DFT results

Formula & System & Functional & Remark & Result \\
\hline
pristine Rh(111) & O atom (in C4MoO4; bonded to C and Mo) of reacted Mo(CO)6 (split into C4MoO4 (on Rh) and 2 × CO (on Rh)), adsorbed at an areal density of 1.01/nm² & PBEsol ΔSCF on r²SCAN+rVV10 geometries & its lab check passed, but had no case like this; other products may be lower & oxygen 1s electron binding energy below the Fermi level after calibration against a single experimental peak 530.98 eV \\
bare monoclinic HfO2(-111) & O atom (in HO2; bonded to O, and to 2 Hf of the surface) of reacted H2O2 (split into HO2 (on Hf) and H (on O)), coverage 0.76 per nm² & HSE06 ΔSCF on r²SCAN+rVV10 geometries & its lab check passed, but had no case like this; other products may be lower; less sure, as electrons probably drifted into a level that the hole pulls down & O 1s BE (vs. E_vac of the adsorbate-free surface, one-point calibration to experiment) 537.51 eV; O 1s core-level shift with respect to the substrate line 2.02 eV \\
TiN(001)/m-HfO2(010)/TiN(001) stack & mean line of the regular O atoms 3 to 5.5 Å from the metal in the monoclinic HfO2(010) in a stack & LAK ΔSCF on r²SCAN geometries & one small model of the interface; the stack has a lower, rebuilt form; the oxide's binding energies are probably too high & O 1s CEBE (zero at EF, scale calibrated to one measured line) 531.37 eV \\
OH-terminated α-cristobalite SiO2(101) bearing 4.9 single Si–OH groups per square nanometer & O atom (in C9H17HfN2O3; bonded to O and C; accepting an H bond from O) of the adsorbed product of the step O-Hf(C5H5)(NMe2)2* + O3 → O-Hf(NMe2)2(C5H5O3)* (earlier: HfCp(NMe2)3 binds at O-H and loses NMe2 as HNMe2), adsorbed at an areal density of 0.61/nm² & HSE06 ΔSCF on r²SCAN+rVV10 geometries & its lab check passed, but had no case like this; the product may have lower forms; less sure, as electrons probably drifted into a level that the hole pulls down & O 1s BE (vs. E_vac of the adsorbate-free surface, one-point calibration to experiment) 539.32 eV; O 1s core-level shift with respect to the substrate line 1.37 eV \\
hydroxylated α-Al2O3(0001), with 15.3 bridging OH per nm² & surface O atom (bonded to H, and to Sn of the adsorbate; 3.2 Å above the adsorbate-free surface's top heavy atom) beside reacted SnF4 (split into F3HOSn (with OH from the slab, on O) and F (on Al)), coverage 0.73 per nm² & PBEsol ΔSCF on r²SCAN+rVV10 geometries & its lab check passed, but had no case like this; other products may be lower; less sure, as electrons probably drifted into a level that the hole pulls down & O 1s BE (vs. E_vac of the adsorbate-free surface, one-point calibration to experiment) 536.42 eV; O 1s core-level shift with respect to the substrate line 2.08 eV \\
amorphous HfO2 and amorphous SiO2 between TiN(001) electrodes with 1.7 more O per nm² & O atom (bonded to 2 Hf at 1.97 Å with an angle of 157°; 3.2 Å from the defect's centre; 4.5 Å into the amorphous HfO2 from the electrode's outer plane) at Al on Hf's site (2.4 Å into the amorphous HfO2 from the electrode's outer plane) in a stack & r²SCAN ΔSCF & atoms' shifts narrowly missed their lab check; one small model of the interface; includes a wider rearrangement of the stack; the oxide's binding energies are probably too high & O 1s CEBE (zero at EF, scale calibrated to one measured line) 530.23 eV \\
Si4O5N2 on Si(001) & mean line of the regular O atoms inside the amorphous Si4O5N2 in a stack & PBEsol ΔSCF on HSE06 geometries & one small model of the interface & EB(O 1s) relative to the Si VBM, calibrated with one experimental line 532.50 eV \\
(111) surface of iridium with 25% of its fcc hollows occupied by oxygen in a 2×2 superstructure & O atom (bonded to H and C, and to Ir of the surface; donating an H bond to O) of intact adsorbed iPrOH, adsorbed at an areal density of 0.98/nm² & r²SCAN ΔSCF on r²SCAN+rVV10 geometries & - & oxygen 1s electron binding energy below the Fermi level after calibration against a single experimental peak 532.68 eV \\
gaseous acetone & O atom (bonded to C), one molecule in free space & PBEsol ΔSCF on r²SCAN+rVV10 geometries & - & O 1s core ionization energy (vacuum-level reference, calibrated using one measured peak) 537.88 eV; O 1s core-level shift with respect to O bound to 2 H atoms in gaseous H2O -2.02 eV \\
Mo(110)-(2×1) with 0.5 ML of O in threefold hollow sites & surface O atom (bonded to 3 Mo, and to Mo of the adsorbate; 0.1 Å above the adsorbate-free surface's top heavy atom) beside reacted MoF6 (split into F4Mo (on Mo and O) and 2 × F (on Mo)), adsorbed at an areal density of 0.89/nm² & RPBE ΔSCF on r²SCAN+rVV10 geometries & its lab check passed, but had no case like this; other products may be lower & oxygen 1s electron binding energy below the Fermi level after calibration against a single experimental peak 531.00 eV \\
clean Si(100)-p(2×2) surface with asymmetric dimers & O atom (bonded to C, and to Si of the surface) of intact adsorbed CF3COOH, adsorbed at an areal density of 0.85/nm² & r²SCAN ΔSCF on r²SCAN+rVV10 geometries & at best metastable, as a reacted form is lower & O 1s BE (vs. E_vac of the adsorbate-free surface, one-point calibration to experiment) 536.57 eV \\
a-InGaZnO4 functionalized with OH at 6.9 groups/nm² & O atom (bonded to C, and to Ga of the surface) of intact adsorbed CO2, adsorbed at an areal density of 0.86/nm² & PBEsol ΔSCF on r²SCAN+rVV10 geometries & its lab check passed, but had no case like this; one small patch, and a learned potential made the glass; the surface is metastable, as it has a lower form; at best metastable, as a reacted form is lower; a bond of the surface opens & O 1s BE (vs. E_vac of the adsorbate-free surface, one-point calibration to experiment) 536.74 eV; O 1s core-level shift with respect to the substrate line 2.10 eV \\
hydroxylated monoclinic ZrO2(-111) surface (4.5 bridging OH/nm²) & surface O atom (bonded to H and Zr, and to Hf of the adsorbate; 0.4 Å above the adsorbate-free surface's top heavy atom) beside the adsorbed product of the step O-H* + HfCl4 → O-HfCl3* + HCl, adsorbed at an areal density of 0.75/nm² & r²SCAN ΔSCF on r²SCAN+rVV10 geometries & its lab check passed, but had no case like this; the product may have lower forms & O 1s BE (vs. E_vac of the adsorbate-free surface, one-point calibration to experiment) 536.55 eV; O 1s core-level shift with respect to the substrate line 1.89 eV; initial-state contribution to the substrate-referenced oxygen 1s binding-energy shift 0.87 eV; core-hole screening contribution to the O 1s BE shift relative to the substrate signal 1.02 eV \\
bare IrO2(110) & surface O atom (bonded to 3 Ir; 2.4 Å below the surface's top heavy atom; one of 6 alike) & PBEsol ΔSCF on r²SCAN+rVV10 geometries & its lab check passed, but had no case like this; the thin slab distorts & oxygen 1s electron binding energy below the Fermi level after calibration against a single experimental peak 530.17 eV; O 1s core-level shift with respect to the substrate line -0.43 eV \\
monoclinic ZrO2(010) between TiN(001) electrodes with 5.5 more O per nm² & O atom (bonded to 1 Ti at 1.91 Å and 2 Zr at 2.07 to 2.14 Å; bonded to the added Ti; 4.3 Å into the monoclinic ZrO2(010) from the electrode's outer plane) at Ti on Zr's site (3.0 Å into the monoclinic ZrO2(010) from the electrode's outer plane) in a stack & r²SCAN ΔSCF & atoms' shifts narrowly missed their lab check; one small model of the interface; the oxide's binding energies are probably too high & O 1s CEBE (zero at EF, scale calibrated to one measured line) 530.11 eV \\
fluorinated rutile SnO2(110), with 4.7 terminal F and 4.7 bridging F per nm² & - & PBEsol ΔSCF on r²SCAN+rVV10 geometries & its lab check passed, but had no case like this & O 1s core ionization energy at an interior site around 7 Å deep (from the vacuum level, calibrated to one experimental peak) 538.52 eV \\
hydroxylated (0001) slab of wurtzite ZnO (bridging OH: 5.6 nm⁻²) & surface O atom (bonded to H and 2 Zn; accepting an H bond from O; 0.2 Å above the adsorbate-free surface's top heavy atom) beside reacted EtSH (split into C2H5S (on Zn) and H (on O)), adsorbed at an areal density of 0.92/nm² & HSE06 ΔSCF on r²SCAN+rVV10 geometries & its lab check passed, but had no case like this; the slab has an unscreened polarization field; the slab's own field lowers the top's lines by roughly 0.2 eV against the substrate's; other products may be lower & O 1s BE (vs. E_vac of the adsorbate-free surface, one-point calibration to experiment) 534.74 eV; O 1s core-level shift with respect to the substrate line 1.63 eV \\
clean anatase TiO2(101) & surface O atom (bonded to 2 Ti, and to Mo of the adsorbate; 0.1 Å above the adsorbate-free surface's top heavy atom) beside the adsorbed product of the step MoO2Cl* → MoO2* + Cl* (earlier: MoO2Cl2 dissociates at its bond to Cl), adsorbed at an areal density of 0.86/nm² & PBEsol ΔSCF on r²SCAN+rVV10 geometries & its lab check passed, but had no case like this; the product may have lower forms & O 1s BE (vs. E_vac of the adsorbate-free surface, one-point calibration to experiment) 536.37 eV; O 1s core-level shift with respect to the substrate line 0.70 eV \\